{"compound": "AlN", "system": "Mg replacing Al complexed with H at an interstitial site (Mg_Al–Hᵢ), charge -1, spin 1/2, about Cs symmetry, nucleus: Al with 4 N at 1.84 to 1.91 Å, 3.9 Å from the atom with the most spin, mean of 2 alike", "method": "hybrid DFT (HSE06)", "remark": "this charge is never the stable one; the isotropic part lacks core polarization", "smallest-magnitude principal component of A(²⁷Al) [MHz]": 37.9, "principal ²⁷Al hyperfine coupling of second-largest magnitude [MHz]": 38.0, "largest-magnitude principal component of A(²⁷Al) [MHz]": 49.4}